formula	space group	system	functional	remark	result
AlN	-	Hf atom occupying an Al lattice site next to a Mg atom occupying an Al lattice site (Hf(Al)–Mg(Al)), charge 0, atom: Mg with 4 N at 1.99 to 2.07 Å, part of the defect	HSE06 ΔSCF on r2SCAN geometries	such values missed their lab check, which had only other elements; the frozen core may make Mg's shifts 10 to 20% too large	Mg 2p core-level binding energy shift relative to substitutional Mg on the Al site in charge state -1 0.59 eV
5-layer stack of BN in Ab Bc Ca Bc Cb stacking	-	stacking sequence read from the bottom up, capital letters denote anions	optB86b-vdW	not checked against measurements; this method probably binds layers somewhat too strongly	interlayer binding energy per interface 25.49 meV Å⁻²
hydrogenated amorphous SiC with 42 atomic percent hydrogen (simulated as Si₄₀C₄₄H₆₀)	-	reaction Si-H + CH3OH → Si-OCH3 + H2 of one molecule with one Si-H bond, at one 1.5 Å bond picked for a low transition state and for a low product, with the attacked Si bonded to 1 H and 3 C, and the leaving H to 1 Si	rev-vdW-DF2 on r2SCAN+rVV10 geometries	barely checked against measurements; the glass is a bond-switching model; probably about 0.2 eV too low, to judge by coupled cluster on molecules	transition-state energy relative to the gas-phase molecule and pristine glass 1.37 eV; barrier to reaction from the molecule's energetically most favourable state beside the bond 1.48 eV
hydroxylated (101) face of α-cristobalite SiO₂ with 4.9 OH nm⁻² present as single silanols	-	band of the O-H stretch of weakly hydrogen-bonded OH bonded to Si (the higher in wavenumber of 2 such; 2 modes per cell) at the reacting site before the step O-HfCl3* + O → O-HfOCl2* + Cl (earlier: HfCl4 binds at O-H and loses Cl as HCl), cell area 1.6 nm²	r2SCAN+rVV10	such values missed their lab check in r2SCAN+rVV10	lowest harmonic frequency in the band 3776 cm-1; highest harmonic normal-mode frequency within the band 3783 cm-1
Pb substituting for Sn in free-standing monolayer 1T-SnSe₂	-	-	HSE06 hybrid DFT	the defect holds the carrier little better than the perfect sheet does; such values missed their lab check	(+/2+) double donor level above the valence band -0.03 eV; (+/2+) double donor level below the conduction band 1.56 eV; (+2/+1) transition level referenced to vacuum -6.61 eV; (0/+) donor level above the valence band -0.01 eV; (0/+) donor level below the conduction band 1.54 eV; (+1/0) transition level referenced to vacuum -6.59 eV
Cl-passivated 2×1 Ge(100) surface with each dimer atom capped by a single Cl	-	recoil ejection of Cl from the surface, θ = 25° from the outward normal, φ random over open azimuths, highest atom Cl bound to the surface by 1 Cl-Ge bond, 1.28 nm² cell, T = 0 K	r2SCAN meta-GGA	this method missed its lab check on differences between elements' cohesive energies	vertical dissociation energy for removing a neutral chlorine atom at fixed geometry 3.52 eV
Aurivillius-phase SrBi2Ta2O9	Cmc21	N on O's site, on the 8b site with 1 Ta neighbours at a mean 1.89 Å, in the growth that favours it most, with chemical potentials relative to the elements of -1.03 eV for N and -2.25 eV for O	r2SCAN with HSE06 band edges	not checked against measurements	formation energy at the VBM for charge state +4 -3.97 eV; formation energy at the VBM for charge state +3 -2.41 eV; formation energy at the VBM for charge state +2 -0.10 eV; formation energy at the VBM for charge state +1 2.03 eV; formation energy at the VBM for charge state 0 3.67 eV; formation energy at the VBM for charge state -1 5.14 eV
ZnO	-	Ag atom occupying a Zn lattice site next to a N atom occupying an O lattice site (Ag(Zn)–N(O)), charge +3, spin 1/2, about Cs symmetry, nucleus: O with 4 Zn at 1.98 to 2.01 Å, 4.82 Å from the atom with the most spin	r2SCAN on HSE06 geometries	-	¹⁷O quadrupole coupling constant 0.97 MHz; N↑ − N↓ in the atom's Voronoi cell -0.009 electrons
the reaction Zr(N(CH3)2)3Cp(g) + 39/8 [Al(CH3)2Cl]2(g) → ZrAl3(s) + 7/2 Al(CH3)2Cp(g) + 13/4 AlCl3(g) + 3 CH3NCH2(g) + 14 H2(g)	-	-	optB88-vdW//rev-vdW-DF2	this method missed its lab check, putting depositions too far uphill	electronic reaction energy ΔEr 18.82 eV; free energy change of the reaction at 200 °C, 1 bar of each gas 5.86 eV; free energy change of the reaction at 300 °C, 1 bar of each gas 3.73 eV; free energy change of the reaction at 400 °C, 1 bar of each gas 1.59 eV
amorphous indium gallium zinc oxide with an atomic ratio of In:Ga:Zn = 1:3:6	-	Zn atom (bonded to 5 O; 3.71 Å from the defect) at an O vacancy with one H 2.9 Å away (charge -1; as H on metal; the missing O was bonded to 1 Ga and 2 Zn; the metals nearest to the vacant site are Ga at 1.5 Å, Zn at 1.7 Å, Zn at 1.8 Å, Zn at 2.7 Å and Ga at 3.3 Å)	r2SCAN meta-GGA	not checked against measurements; a learned potential made the glass; metals trap two of the electrons, and in HSE06 such forms are almost never as stable as charge +1; without the cell's charged background, about 0.2 eV higher per unit of positive charge; with the core hole its sign may differ	initial-state Zn 1s core-level binding energy shift relative to the Zn average in the defect-free film -0.28 eV; initial-state zinc 1s core-electron binding energy minus that of the same atom without the defect 0.01 eV
Ti	P6₃/mmc	crystal surface cut parallel to the (1 1 -2 11) plane, unreconstructed (0001) vicinal	RPBE on rescaled PBEsol geometries	not checked against measurements	surface formation energy 1.93 J m⁻²
(100)-oriented Si₀.₅Ge₀.₅ in the 2×1 dimer reconstruction with one chemisorbed H at every dimer atom	-	adsorbed product of the step Si-H* + AlCl3 → Si-AlCl2* + HCl, coverage = 0.82/nm2	r2SCAN on r2SCAN+rVV10 geometries	one random arrangement of the alloy; the product may have lower forms	change in vacuum level on adsorption (after minus before) 0.34 eV
amorphous In-Zn oxide (In:Zn = 2:1)	-	In atom (with a share of the trapped electrons; neighbours O at 2.20, 2.20, 2.25 and 2.30 Å; nearest metal Zn at 2.60 Å; 1.84 Å from the defect) at an O vacancy (charge 0; the missing O was bonded to 1 In and 2 Zn; nearest metals Zn at 1.7 Å, In at 1.8 Å, Zn at 2.4 Å, In at 3.5 Å and In at 3.5 Å)	LAK ΔSCF on r2SCAN geometries	not checked against measurements; a learned potential made the glass; includes a lasting rearrangement of the glass	XPS chemical shift ΔEb of the In 3d level relative to its mean in the defect-free film -0.22 eV
SiC	P6₃mc	substitutional Al on the Si site at the Si-core 90° Shockley partial in the basal plane, 4H polytype, Burgers vector 1/3⟨1-100⟩, line along ⟨11-20⟩, glide plane (0001), core structure: glide set, with the single-period reconstruction, one defect per 12.3 Å of line	HSE06 on r2SCAN geometries	not checked against measurements	equilibrium charge state q at the dislocation core for EF = E_VBM + Eg/2 -1 e; equilibrium charge state q in the bulk for EF = E_VBM + Eg/2 -1 e; ε(+1/-1) − E_VBM,bulk at the core 1.36 eV
Pca21 ZrO₂ with Se replacing 6.25% of the anions	-	zero stress, Zr₃₂O₆₀Se₄ supercell, homogeneous polarization switching via the tetragonal phase	r2SCAN meta-GGA	not checked against measurements; the tetragonal structure is no minimum here, so the path may pass by others	energy barrier for polarization reversal 174.9 meV per formula unit; reaction energy of polarization switching, E_final − E_initial, without dopant rearrangement -0.1 meV per formula unit; Psp (half the switching charge along c) 58.7 μC/cm²
Al	Fm-3m	randomly placed Re atoms on Al sites, 2.9 per 100 lattice sites	DFT (PBEsol)	-	electronic density of states at the Fermi energy, N(EF) 0.39 states/(eV atom)